Computed values

compound; symmetry; method; remark; result
monoclinic Ba2Pb3SnS6; C2; WC; doubtful; direction-averaged hole mass mh (harmonic mean) 0.256 m_e
monoclinic Cs2AlVTe4; C2; HSE06; doubtful; direction-averaged hole mass mh (harmonic mean) 3.192 m_e
orthorhombic In3Al2P5; Imm2; r2SCAN+D3(BJ); -; direction-averaged hole mass mh (harmonic mean) 0.287 m_e
Ca4Sn2Se5S; C2; PBEsol; -; "direction-averaged hole mass mh (harmonic mean) 0.252 m_e; modulus of rigidity (Hill average) 30.96 GPa; modulus of elasticity (Hill average) 77.98 GPa; Γ-point frequency of the computational cell's topmost phonon branch 223.9 1/cm; enthalpy of mixing ΔH_mix from the Immm end members Ca2SnS3 and Ca2SnSe3 3.959 meV/atom; Poisson's ratio νH in the Hill approximation 0.260"